Task: estimate the r2SCAN+rVV10 result for ZnTiO3 (0001) grown on hexagonal BN (0001).
Answer: work per unit area to separate the interface into two free surfaces 0.560 J m⁻², minimum interfacial distance 2.45 Å and interface dipole 1.21 eV

Q: What does r2SCAN+rVV10 give for SiSe2 (010) grown on CuInSe2 (110), coincidence cell 2?
A: The work per unit area to separate the interface into two free surfaces is 0.187 J m⁻², the minimum interfacial distance is 3.29 Å and the interface dipole is -0.423 eV.

Task: estimate the r2SCAN+rVV10 result for Au (100) grown on BaHfN2 (001), coincidence cell 2 (remark: this method failed a lab check: work of separation).
Answer: work per unit area to separate the interface into two free surfaces 1.04 J m⁻²

Q: What does r2SCAN+rVV10 give for SrTiO3 (110) grown on CdTe (110)?
A: The work per unit area to separate the interface into two free surfaces is 0.323 J m⁻², the minimum interfacial distance is 2.27 Å and the interface dipole is -0.216 eV.

Task: estimate the r2SCAN+rVV10 result for Fm-3m NaBr(100) on Fm-3m CsF(100).
Answer: work per unit area to separate the interface into two free surfaces 0.280 J m⁻², minimum interfacial distance 2.65 Å and interface dipole 2.26 eV

Q: What does r2SCAN+rVV10 give for Pnma PrScO3(100) on Pm-3m SrTiO3(110)?
A: The work per unit area to separate the interface into two free surfaces is 2.95 J m⁻², the minimum interfacial distance is 1.98 Å and the interface dipole is -0.345 eV.

Q: What does r2SCAN+rVV10 give for Bi2Se3O10 (110) grown on CaF2 (111)?
A: The work per unit area to separate the interface into two free surfaces is 0.342 J m⁻², the minimum interfacial distance is 2.18 Å and the interface dipole is 0.405 eV.

Task: estimate the r2SCAN+rVV10 result for MgF2 (101) grown on NdBO3 (011).
Answer: work per unit area to separate the interface into two free surfaces 1.14 J m⁻², minimum interfacial distance 2.05 Å and interface dipole 2.12 eV

Q: What does r2SCAN+rVV10 give for cubic CuI (110) grown on La2Zr2O7 (110)?
A: The work per unit area to separate the interface into two free surfaces is 0.382 J m⁻², the minimum interfacial distance is 1.87 Å and the interface dipole is 0.944 eV.

Q: What does r2SCAN+rVV10 give for BaZrO3 (110) grown on InP (110)?
A: The work per unit area to separate the interface into two free surfaces is 1.24 J m⁻², the minimum interfacial distance is 2.19 Å and the interface dipole is -1.11 eV.

Q: What does r2SCAN+rVV10 give for RuB2 (001) grown on La10Si8O3 (10-10)?
A: The work per unit area to separate the interface into two free surfaces is 3.68 J m⁻², the minimum interfacial distance is 2.45 Å and the contact potential difference Φ(RuB2) − Φ(La10Si8O3) is 0.543 eV.

Task: estimate the r2SCAN+rVV10 result for LiC (011) grown on Cu2GeS3 (010).
Answer: work per unit area to separate the interface into two free surfaces 0.891 J m⁻², minimum interfacial distance 1.92 Å and interface dipole -2.59 eV

Q: What does r2SCAN+rVV10 give for WN (10-12) grown on AlB2-type YSi2 (10-10)?
A: The work per unit area to separate the interface into two free surfaces is 3.75 J m⁻², the minimum interfacial distance is 2.53 Å and the contact potential difference Φ(WN) − Φ(YSi2) is -0.193 eV.

Q: What does r2SCAN+rVV10 give for TiC (100) grown on NbB2 (10-11)?
A: The work per unit area to separate the interface into two free surfaces is 2.57 J m⁻², the minimum interfacial distance is 1.64 Å and the contact potential difference Φ(TiC) − Φ(NbB2) is 0.117 eV.

Task: estimate the r2SCAN+rVV10 result for a Pt3Sn (111)/rutile-type SnO2 (100) stack (remark: this method failed a lab check: a work of adhesion's change between two substrates).
Answer: reversible work per unit area to separate the interface into two free surfaces 1.23 J m⁻², work of adhesion (capped at twice the metal surface energy) 1.23 J m⁻² and θc 106 degrees

Task: estimate the r2SCAN+rVV10 result for Fm-3m CaSe(100) on F-43m GaAs(100), fit 2.
Answer: work per unit area to separate the interface into two free surfaces 0.754 J m⁻², minimum interfacial distance 2.75 Å and interface dipole -1.15 eV

Task: estimate the r2SCAN+rVV10 result for SrZn2P2 (0001) grown on KHoS2 (0001).
Answer: work per unit area to separate the interface into two free surfaces 0.328 J m⁻², minimum interfacial distance 3.29 Å and interface dipole 1.60 eV

Task: estimate the r2SCAN+rVV10 result for CoSn2 (100) grown on hexagonal MoS2 (0001) (remark: this method failed a lab check: work of separation).
Answer: work per unit area to separate the interface into two free surfaces 0.414 J m⁻²

Q: What does r2SCAN+rVV10 give for AlAs (110) grown on CaSnF6 (01-12), coincidence cell 2?
A: The work per unit area to separate the interface into two free surfaces is 0.720 J m⁻², the minimum interfacial distance is 1.85 Å and the interface dipole is 1.22 eV.

Q: What does r2SCAN+rVV10 give for PtSe2 (0001) grown on ThIr5 (10-10)?
A: The work per unit area to separate the interface into two free surfaces is 2.25 J m⁻², the minimum interfacial distance is 2.43 Å and the contact potential difference Φ(PtSe2) − Φ(ThIr5) is 1.48 eV.

Q: What does r2SCAN+rVV10 give for Mo(110) on W2C(101) (ζ-Fe2N structure)?
A: The reversible work per unit area to separate the interface into two free surfaces is 4.81 J m⁻², the work of adhesion (capped at twice the metal surface energy) is 4.81 J m⁻², the θc is 64.7 degrees and the equilibrium interface separation deq is 1.57 Å.

Q: What does r2SCAN+rVV10 give for HfW2 (100) grown on CaI2 (0001) (remark: this method failed a lab check: work of separation)?
A: The work per unit area to separate the interface into two free surfaces is 0.616 J m⁻².

Q: What does r2SCAN+rVV10 give for I4/mmm In(001) on Pm-3m NdZn(100), fit 2?
A: The work per unit area to separate the interface into two free surfaces is 2.05 J m⁻², the minimum interfacial distance is 3.27 Å and the contact potential difference Φ(In) − Φ(NdZn) is 0.854 eV.

Task: estimate the r2SCAN+rVV10 result for ZnGa2O4 (111) grown on PtS (110).
Answer: work per unit area to separate the interface into two free surfaces 1.78 J m⁻², minimum interfacial distance 2.06 Å and interface dipole -1.48 eV

Task: estimate the r2SCAN+rVV10 result for an Ag (001)/zircon-type HfSiO4 (100) stack (remark: this method failed a lab check: a work of adhesion's change between two substrates).
Answer: reversible work per unit area to separate the interface into two free surfaces 0.720 J m⁻², work of adhesion (capped at twice the metal surface energy) 0.721 J m⁻² and θc 116 degrees

Q: What does r2SCAN+rVV10 give for PbCl2 (101) grown on hexagonal MoTe2 (0001)?
A: The work per unit area to separate the interface into two free surfaces is 0.264 J m⁻², the minimum interfacial distance is 3.40 Å and the interface dipole is 0.333 eV.

Q: What does r2SCAN+rVV10 give for TaS3 (10-1) grown on TiC (100)?
A: The work per unit area to separate the interface into two free surfaces is 0.498 J m⁻², the minimum interfacial distance is 1.78 Å and the contact potential difference Φ(TaS3) − Φ(TiC) is 0.254 eV.

Q: What does r2SCAN+rVV10 give for Pd3Te2 (110) grown on LaSeF (10-10) (remark: this method failed a lab check: work of separation)?
A: The work per unit area to separate the interface into two free surfaces is 0.441 J m⁻².

Task: estimate the r2SCAN+rVV10 result for SrCO3 (100) grown on Ge2ON2 (100), coincidence cell 3.
Answer: work per unit area to separate the interface into two free surfaces 1.57 J m⁻², minimum interfacial distance 1.81 Å and interface dipole -2.73 eV

Q: What does r2SCAN+rVV10 give for Im-3m Li(100) on P4/nmm ZrS(001)?
A: The work per unit area to separate the interface into two free surfaces is 0.834 J m⁻², the minimum interfacial distance is 2.46 Å and the contact potential difference Φ(Li) − Φ(ZrS) is -0.360 eV.

Q: What does r2SCAN+rVV10 give for PtSi (101) grown on YNiBi (110) (remark: this method failed a lab check: work of separation)?
A: The work per unit area to separate the interface into two free surfaces is 2.41 J m⁻².

Task: estimate the r2SCAN+rVV10 result for P63/mmc Mg(0001) on P63/mmc Co(0001), fit 2.
Answer: work per unit area to separate the interface into two free surfaces 2.61 J m⁻², minimum interfacial distance 2.51 Å and contact potential difference Φ(Mg) − Φ(Co) -1.19 eV